First-principles data

Crystal; Space group; System; Theory; Remark; Net moment [μB/atom]; experiment
Ge1 Mn2 Se4; I-42m, #121; -; PBEsol+SOC; -; 0.00; -
NbCr2Si; Ama2; on the lattice of Ta2NbSi; r²SCAN; -; 1.31; -
sodium nickelate; P2_1/c, #14; shear strain of +3% between the [100] and [010] directions; GAM; -; 0.25; -
L21 ScCo2Sn; -; -; PBEsol; -; 0.26; saturation moment per atom = 0.255 μB (at 4.2 or 5 K)
C2 Co1 N2 S2; C2/m, #12; at 1.5 gigapascals; r2SCAN+rVV10; -; 0.43; -
iron monoboride; Cmcm, #63; -1.2% (001) biaxial strain; WC; -; 0.69; unstrained FeB (FeB type, Pnma): saturation moment per atom = 0.56 μB (bulk magnetic measurements)
Co2 Fe8 Ga1 Sn1; I4/mmm, #139; -; r2SCAN+rVV10; -; 2.06; -
Au1 N1 Ni2 Zn1; P4/mmm, #123; at the lattice parameters of MgNi2AuN; PBEsol; -; 0.00; -
Cu3 Rh2; R-3m, #166; at the lattice parameters of Au2Cu3; LAK; -; 0.48; -
Mo1 Nb1 Ni1 Ta1; F-43m, #216; at the lattice parameters of TaNbMoRh; MS2; -; 0.29; -
VCdI4; C2/m; -; optB88-vdW; -; 0.50; -
Co1 Ni1 O2 Te2; P4mm, #99; +1.2% (001) biaxial strain; PBEsol; -; 0.13; -
Co1 Cu1 Ni2; P4/mmm, #123; at the lattice parameters of CoPt2Cu; WC; -; 0.78; -
VMnIrNi; Pmmm; +2% uniaxial strain along [100], other dimensions held; WC; doubtful; 0.47; -
Co6 Sc3 Ti1 Zr2; Cmmm, #65; +2.4% biaxial (001) strain at constant perpendicular cell length; r²SCAN; doubtful; 0.29; -
Ba1 Ni2 O8 Sr5; C2, #5; -; LDA+U; -; 0.25; -